DFT results

formula & case & functional & remark & result \\
\hline
FeGaMn$_2$ & (110) slab, thickness ~8 Å, Al replacing the outermost Ga atoms & DFT (PBEsol) & doubtful: the cells may be in different spin or electronic states, so their differences needn't come from the stated change & WF 4.97 eV \\
Al$_8$FeRh$_2$ & (001) slab, thickness ≈ 11 Å, indices referred to the ordered cell, Ga substituted for the outermost Al & HSE06 hybrid DFT & - & calculated bandgap 0.00 eV \\